Simulation summary

r²SCAN predicts that the (10-10) surface of AlZnLa3S7 [P6_3, #173] (a half layer of Zn termination above S) has a change in distance of the outermost Zn atoms from the slab midplane on relaxation of -0.69 Å.
r²SCAN gives the (0 0 1) Zn$_2$Si$_2$SbAs$_3$ surface [No. 5] (terminated by half a plane of Sb over Zn) a surface energy per unit area of 0.67 J/m².
HSE06 gives P on the S site in zinc-blende CdS a transition level ε(2+/+) measured from the VBM of 0.44 eV, a transition level ε(2+/+) measured down from the CBM of 1.67 eV, a transition level ε(+/0) measured from the VBM of 0.65 eV, a donor ionization energy (+/0) of 1.46 eV, an acceptor ionization energy (0/-) of 0.86 eV and a transition level ε(0/-) measured down from the CBM of 1.25 eV. As measured, CdS (P63mc) has a defect level above the valence band of 0.13 eV (for P, acceptor, activation energy, P-ion-implanted n-type CdS, residual damage) and a defect level above the valence band of 600 meV (for P, acceptor).
r2SCAN+rVV10 with HSE06 band edges gives an interstitial H atom in KCdSb [No. 129] (in the growth limit that most favours this defect) a midgap formation energy of 1.59 eV.
DD-RSH-CAM predicts that a La-on-Zn antisite in LaZn$_3$As$_3$ [No. 62] (4c site (0.05, 0.25, 0.77)) (remark: further charges may be stable) has a transition level ε(+/0) measured from the VBM of 0.32 eV and a donor ionization energy (+/0) of 0.00 eV.
r²SCAN gives the (1 1 1) ordered Sn$_{0.5}$Si$_{0.5}$F$_3$ surface [No. 225] (terminated by half a plane of Sn over 3 F, from the bulk band edges) a valence band maximum below the vacuum level of 7.54 eV.
r²SCAN gives W on the Mo site next to Cl on the S site in 2H-MoS$_2$ an association energy ((Cl$_{\mathrm{S}}$–W$_{\mathrm{Mo}}$)$^{+}$ formed from Cl$_{\mathrm{S}}^{+}$ + W$_{\mathrm{Mo}}^{0}$, positive if bound) of -0.05 eV and an association energy ((Cl$_{\mathrm{S}}$–W$_{\mathrm{Mo}}$)$^{0}$ formed from Cl$_{\mathrm{S}}^{0}$ + W$_{\mathrm{Mo}}^{0}$, positive if bound) of -0.08 eV.
r2SCAN+U predicts that a random alloy of Gd$_{0.875}$Y$_{0.125}$TiO$_3$ [No. 62] has a site-averaged size of the atomic-sphere spin moment on gadolinium of 6.82 μB and a site-averaged size of the atomic-sphere spin moment on titanium of 0.67 μB.